First-principles data

## InGaZnO4 in a low-density amorphous state at 5.24 g/cm³, O atom (bonded to 2 In and 1 Ga; 2.88 Å from the defect) at interstitial H (charge -1; as a hydroxyl; nearest metals Ga at 2.5 Å, In at 2.8 Å, Zn at 3.1 Å, Ga at 3.2 Å and Zn at 5.4 Å)
HSE06 on r²SCAN geometries results
remark: such values missed their lab check; a learned potential made the glass; it may ionize in a larger cell; metals trap two of the electrons, and in HSE06 such forms are almost never as stable as charge +1; includes a lasting rearrangement of the glass
quadrupole coupling C_Q of ¹⁷O: 4.24 MHz

## diffusion of H along the fcc Rh Σ5 (210)[001] symmetric tilt GB
GGA-PBEsol results
remark: the same calculation in r2SCAN missed its lab check
migration barrier of the interstitial H (along [001]): 0.40 eV
migration barrier of the interstitial H (along [1-20]): 0.50 eV

## Mo(110) slab, initially bare, with S surface coverage of 4.8 atoms per square nanometre, surface unit cell of 0.84 nm²
r²SCAN+rVV10 results
remark: this method missed its lab check on level shifts
work function: 5.11 eV
change in work function from the unmodified surface: 0.45 eV

## gaseous FeH2(CO)4, name: tetracarbonyldihydridoiron
binary-encounter-Bethe (BEB) theory on Hartree-Fock orbitals with an ωB97M-V threshold results
remark: not checked against measurements; Hartree-Fock's electronic state may differ from DFT's
total electron-impact ionization cross section at 10 eV: 0.106 Å²
total electron-impact ionization cross section at 12 eV: 0.433 Å²
total electron-impact ionization cross section at 15 eV: 1.16 Å²
total electron-impact ionization cross section at 20 eV: 2.83 Å²
total electron-impact ionization cross section at 30 eV: 7.09 Å²
total electron-impact ionization cross section at 50 eV: 11.5 Å²

## ligand-exchange pathway from SnCl4 + Si2H6 to SnHCl3 + SiH3SiH2Cl in the gas phase
transition-state theory with Eckart tunneling on PBE0-D3(BJ)//ωB97X-D3(BJ) results
remark: not checked against measurements
log10 of the rate constant in cm³ molecule⁻¹ s⁻¹ (100 °C, high-pressure limit): -29.8
log10 of the rate constant in cm³ molecule⁻¹ s⁻¹ (200 °C, high-pressure limit): -26.5
log10 of the rate constant in cm³ molecule⁻¹ s⁻¹ (300 °C, high-pressure limit): -24.2
log10 of the rate constant in cm³ molecule⁻¹ s⁻¹ (400 °C, high-pressure limit): -22.7

## a-InGaZnO (In:Ga:Zn = 2:1:1), O atom (bonded to 4 In; 3.89 Å from the defect) at an O vacancy holding one H (charge +1; as H on metal; the missing O was bonded to 3 In and 1 Ga; nearest metals In at 2.0 Å, Ga at 2.0 Å, In at 2.7 Å, In at 3.3 Å and Ga at 3.6 Å)
LAK on r²SCAN geometries results
remark: such values missed their lab check; a learned potential made the glass
quadrupole coupling C_Q of ¹⁷O: 1.59 MHz

## nitrogen in-diffusion at Pt(111), adsorbed nitrogen at 4.2 atoms per nm² (2 per cell), only the most loosely bound atom leaving the adlayer, from its most favorable surface site to its most favorable site at most 2.15 Å below the surface
r²SCAN+rVV10 + harmonic transition-state theory on rescaled rev-vdW-DF2 geometries and vibrations results
remark: not checked against measurements; metastable, as a structure with two adatoms bonded lies lower
log10 of the rate constant in s⁻¹ (200 °C): 3.4
log10 of the rate constant in s⁻¹ (300 °C): 5.0
log10 of the rate constant in s⁻¹ (400 °C): 6.2

## gas-phase electron-impact dissociative ionization ZrH2F2 + e⁻ → H⁺ + ZrHF2 + 2e⁻
CCSD(T)//ωB97X-D3(BJ) results
remark: not checked against measurements
thermochemical threshold energy at 0 K: 16.75 eV

## amorphous SiO2 with 4.1 OH per nm², Hf(NO3)4 adsorbed on a full inhibitor layer of bis(dimethylamino)dimethylsilane (bound by SiMe2(NMe2)2 + H* → SiC4H12N* + C2H7N; 2.1 per nm²), less one molecule per cell,, 1.45 nm² cell, gas at 10 Pa
transition-state theory on r²SCAN+rVV10 results
remark: not checked against measurements; one patch of a glass that a learned potential made; the reference layer relaxed to a lower form; the slab has a lower form; with estimated vibrations
log10 of the equilibrium fractional coverage by the intact molecule, ignoring reactions (250 °C): -6.0

## gaseous SbBr2(NH2), name: amidodibromoantimony
PBE0-D3(BJ)//ωB97X-D3(BJ) results
remark: not checked against measurements
vertical ionization energy: 9.59 eV
adiabatic ionization energy: 9.05 eV
vertical electron affinity: 0.39 eV
adiabatic electron affinity: 1.82 eV
anion vertical detachment energy: 2.91 eV

## AlMe3 adsorbed on hydroxylated anatase TiO2(001), with 4.7 terminal OH per nm², molecularly adsorbed at 0.78 per nm²
r²SCAN+rVV10 results
remark: the real surface's reconstruction is left out; at best metastable, as a reacted form is lower in r2SCAN+rVV10
shortest bond from adsorbate Al to surface O: 1.93 Å
largest change in Al-C bond length on adsorption: 0.035 Å

## gas-phase dissociation W(SiMe3)F5 → W(SiMe3)F4 + F
PBE0-D3(BJ)//ωB97X-D3(BJ) results
remark: not checked against measurements
bond dissociation energy at 0 K: 4.21 eV

## amorphous SiOCN with 11% H (modelled as Si40O40N18C10H14), reaction Si-N + HF → Si-F + H-N of one molecule with one Si-N bond, lowest found in a search over such bonds
r²SCAN on r²SCAN+rVV10 geometries results
remark: the same calculation in r2SCAN+rVV10 missed its lab check on reaction energies; the glass is a bond-switching model
reaction energy (from the free gas and the empty glass, negative if favourable): -1.61 eV

## α-gallium nitride, antisite nitrogen on the gallium sublattice, M_tot = 0 μ_B at q = 0, M_tot = 1 μ_B at q = -1, metastable state at q = 0
HISS + one-dimensional multiphonon theory with HSE06 coupling results
remark: such values missed their lab check badly, and real capture can be far faster
direct multiphonon capture cross-section at 300 K (electron capture at charge 0): 5.2e-18 cm²

## gas-phase electron-impact dissociative ionization CF3CH2CH3 + e⁻ → H⁺ + CH3CHCF3 + 2e⁻, parent molecule: 1,1,1-trifluoropropane
CCSD(T)//ωB97X-D3(BJ) results
thermochemical threshold energy at 0 K: 17.91 eV

## Ge(111) with a full monolayer of H in on-top sites, band of the antisymmetric Hf-Cl stretch of Cl bonded to Hf (2 modes per cell) at the reacting site after the step Ge-H* + HfCl4 → Ge-HfCl3* + HCl, 1.2 nm² supercell
GGA-PBEsol results
remark: the product may have lower forms
mean length of the stretching bonds: 2.294 Å

## Ir_3 cluster on a 1T-PtSe2 monolayer, without surface reaction
GGA-PBEsol results
remark: the same calculation in r2SCAN+rVV10 missed its lab check; rests on an intact structure that is metastable against reacting with the surface; the flat form isn't level
energy of the heaped or upright form less the flat-lying form: -0.12 eV

## initially bare bixbyite In2O3(111), after replacing 5.1 O per nm² by S, reaction O(surface) + H2S(g) → S(surface) + H2O(g), surface unit cell of 1.78 nm²
r²SCAN+rVV10 results
remark: not checked against measurements
mean reaction energy (from zero up to this coverage): -1.01 eV
mean reaction energy (from 3.4 per nm² up to this coverage): -0.65 eV

## Si(100)-(2×1), with one OH and one H on each dimer, and every OH on the same side of the row, etch step (*Si)2(*SiH)Si(OH) + HCl(g) → (*Si)2(*SiH)SiCl + H2O(g) (HCl replacing OH), 1.18 nm² cell
ωB97M-V//r²SCAN+rVV10 results
remark: not checked against measurements
adsorption energy before reaction (negative if bound): -0.44 eV
reaction energy (from the separated reactants to the separated products): -0.21 eV
reaction energy (from the separated reactants to the adsorbed products, before desorption): -0.71 eV
desorption energy of the gaseous product: 0.50 eV

## a-InGaZnO (In:Ga:Zn = 1:2:1), Ga atom (bonded to 4 O; to 5 O without the defect; 3.21 Å from the defect) at interstitial H (charge +1; as a hydroxyl; nearest metals Zn at 2.4 Å, Ga at 2.4 Å, In at 2.4 Å, Ga at 2.8 Å and In at 2.8 Å)
LAK on r²SCAN geometries results
remark: such values missed their lab check; a learned potential made the glass
quadrupole coupling C_Q of ⁷¹Ga: 25.1 MHz

## polar orthorhombic (Pca21) HfO2 with Al on 6.25% of the cation sites, Sc on 6.25% of the cation sites and compensating vacancies on 3.12% of the O sites, stress-free, one quasi-random Hf28Al2Sc2O62 cell, single domain, axis 1 the long one and 3 along the polarization as counted from fluorite
r²SCAN results
remark: not checked against measurements
elastic constant C44: 48 GPa
elastic constant C55: 34 GPa
elastic constant C66: 70 GPa

## gas-phase reaction Ta(NEt)Et3 → Ta(NEt)Et2 + Et
r²SCAN-D4//PBE0-D3(BJ) results
bond dissociation enthalpy at 298 K: 284.1 kJ/mol

## SnI4 on the bare copper (111) surface, coverage 1.14 per nm², reacted: split into SnI2 (on Cu) and 2 × I (on Cu), 2 I-Sn bonds opened
rev-vdW-DF2 results
shortest bond from adsorbate Sn to surface Cu: 2.61 Å

## MgCuSn (space group F-43m), r2SCAN structure
r²SCAN+SOC + Boltzmann transport with a constant relaxation time results
remark: the same calculation in r2SCAN missed its lab check on Hall coefficients for a constant mean free path
ordinary weak-field Hall coefficient at 295 K (negative if electron-like): 1.73 ×10⁻¹⁰ m³/C